First-principles data

We ran r2SCAN+U on MgAl₄V₃O₁₆B₄ (space group Pm) and found that its density is 3.79 g/cm³ and its energy above competing phases is 34 meV/atom.
When Ti₃ScSe₆S₂ (space group P3̄m1) is calculated with r2SCAN+rVV10, the computed band gap is 0.0 eV.